Simulation summary

Compound; Symmetry; Case; Functional; Remark; Result
tetragonal Ti₂NbSi₂; P4/mbm; -; WC; -; near-Fermi-level density of states (DOS, window half-width ≈ 0.2 eV) 0.472 states/eV per atom
tetragonal BaPt₂As; I4̄2d; at 1.5 GPa; LDA; -; near-Fermi-level density of states (DOS, window half-width ≈ 0.2 eV) 0.317 states/eV per atom
Ta2Ru2NiCo3; C2/m; -; r2SCAN; -; near-Fermi-level density of states (DOS, window half-width ≈ 0.2 eV) 0.849 states/eV per atom
hexagonal VNiAs; P6̄2m; -; LDA; doubtful: the average over energy may be far from the value at the Fermi level itself, and can even change the other way; near-Fermi-level density of states (DOS, window half-width ≈ 0.2 eV) 1.050 states/eV per atom
Zr2C; P-31m; -; HSE06; -; near-Fermi-level density of states (DOS, window half-width ≈ 0.2 eV) 0.740 states/eV per atom
orthorhombic GePb₃C₃Sn; Pmm2; -; SCAN; -; near-Fermi-level density of states (DOS, window half-width ≈ 0.2 eV) 0.161 states/eV per atom
orthorhombic PtPdAgIn; Pmmm; -; r2SCAN; -; "near-Fermi-level density of states (DOS, window half-width ≈ 0.2 eV) 0.207 states/eV per atom; average v_F 6.366 10⁵ m/s"
tetragonal InB₃N₂Sb₂; P4̄m2; -; HSE06; -; near-Fermi-level density of states (DOS, window half-width ≈ 0.2 eV) 0.042 states/eV per atom